Computed values

r2SCAN run on monoclinic RhPt2Cd in C2/m finished: unit cell dimension a = 5.627 Å, b-axis lattice constant = 7.907 Å, unit cell dimension c = 2.804 Å, calculated density = 16.12 g/cc, mean nearest-neighbor separation = 2.798 Å, mean Cd–neighbor distance (12 nearest neighbors) = 2.804 Å
evGW0@r2SCAN run on monoclinic Ca3Sn2PbSe6 in C2/m finished: computed energy gap = 0.21 eV
r2SCAN run on MoCuAl in Imma finished: E_form = -0.20 eV per atom
optB86b-vdW run on orthorhombic LaYCo2 in Amm2 finished: net magnetization = 0.27 μB/atom
HSE06 run on cristobalite-type BAsO4, +1.2% equibiaxial strain in (110) finished: computed direct band gap = 7.191 eV, strain-induced change in total energy = 1.101 meV atom⁻¹, average in-plane stress (tensile positive) = 1.644 GPa
r2SCAN+D3(BJ) run on hexagonal Mg6InSn in P-6m2 finished: density of states N(E) averaged over approximately EF ± 0.2 eV = 0.339 states/eV per atom
rVV10 run on trigonal WHfSe3Te in P3m1 finished: E_form = -0.56 eV per atom
r2SCAN run on monoclinic Al3BN2P2 in Cm, at the lattice parameters of Al3BN2As2 finished: mean nearest-neighbor separation = 1.895 Å, first-shell ⟨d⟩ at the P site = 2.180 Å
r2SCAN run on hexagonal Zr6PtSb2 in P-62m, +2.4% equibiaxial strain in (11-20) finished: density of states N(E) averaged over approximately EF ± 0.2 eV = 0.688 states/eV per atom, strain-induced change in total energy = 15.66 meV atom⁻¹, average in-plane stress (tensile positive) = 4.534 GPa
r2SCAN+SOC run on monoclinic Pt2AgAu in P2/m, +2% equibiaxial strain in (001) (remark: doubtful) finished: strain-induced change in total energy = 11.85 meV atom⁻¹
PBEsol+D3(BJ) run on rhombohedral BeZn3TeS3 in R3m finished: me* = 0.22 mₑ
PBEsol run on Zr6CN5 in P-3m1 finished: E_form = -1.78 eV per atom
HSE06 run on MgHgSn2As3P in P1, +2.25% biaxial strain in the (001) plane, other dimensions held finished: computed energy gap = 0.41 eV
r2SCAN run on tetragonal Zr2Ti2PbSb in I4mm finished: density of states N(E) averaged over approximately EF ± 0.2 eV = 0.785 states/eV per atom
HSE06+D3 run on monoclinic CuAuC8N6 in Cm finished: computed energy gap = 4.33 eV
LDA run on Cu2NiCo in P4/mmm finished: net magnetization = 0.49 μB/atom
BEEF-vdW run on ZrAgCu in I4mm finished: density of states N(E) averaged over approximately EF ± 0.2 eV = 0.582 states/eV per atom, ⟨vF⟩ = 2.668 10⁵ m/s, Hill shear modulus = 23.86 GPa, VRH Young's modulus = 66.68 GPa, C11 = 115.0 GPa, C12 = 112.7 GPa
LDA run on monoclinic ordered Ge0.625Si0.375 in Cm, +1% equibiaxial strain in (010) finished: strain-induced change in total energy = 2.379 meV atom⁻¹, average in-plane stress (tensile positive) = 1.798 GPa
HSE06 run on triclinic ZrTaW8 in P-1 finished: volume per atom = 16.4 Å³/atom
WC run on GeTe2 in P-3m1 finished: density of states N(E) averaged over approximately EF ± 0.2 eV = 0.563 states/eV per atom, ⟨vF⟩ = 10.88 10⁵ m/s
PET-OMAD-S (machine-learned potential) run on hexagonal Zr5NbC2N4 in P-6m2 finished: E_form = -1.44 eV per atom
r2SCAN run on orthorhombic ordered Zr0.5Ti0.5Ni2Si2 in Cmmm finished: E_form = -0.74 eV per atom
HSE06 run on tetragonal Mg4AlSn in P4/mmm finished: density of states N(E) averaged over approximately EF ± 0.2 eV = 0.292 states/eV per atom
PET-OMat-S (machine-learned potential) run on monoclinic ordered ZnS0.25Se0.25Te0.5 in Cm, -1.5% strain applied along the [010] axis finished: lowest Γ-point phonon frequency excluding acoustic modes (imaginary reported as negative) = 38.70 1/cm